{"formula": "the gas-phase dissociative ionization e⁻ + SiCl2(NEtMe) → SiCl(NEtMe) + Cl⁺ + 2 e⁻", "xc": "PBE0-D3(BJ)//ωB97X-D3(BJ)", "remark": "not checked against measurements", "thermochemical threshold at 0 K [eV]": 15.82}
{"formula": "gas-phase dissociative electron attachment e⁻ + HfCl(NMe2)3 → HfCl(NMe2)2⁻ + NMe2", "xc": "PBE0-D3(BJ)//ωB97X-D3(BJ)", "remark": "not checked against measurements", "thermochemical threshold at 0 K [eV]": 3.69}